Calculations on In_{Hf}–C_{O} in monoclinic HfO2 (charge 0, spin 1/2, on the O site with 3 Hf at a mean 2.08 Å, about C1 symmetry, nucleus: In with 5 O at 2.05 to 2.42 Å and 1 C at 2.10 Å, part of the defect, 2.1 Å from the atom with the most spin) with DD-PBE0 on HSE06 geometries (remark: the isotropic part lacks core polarization) yield a Fermi contact hyperfine parameter a of ¹¹⁵In of -354 MHz and a ¹¹⁵In dipolar hyperfine coupling T (A∥ = A_iso + 2T) of 6.79 MHz.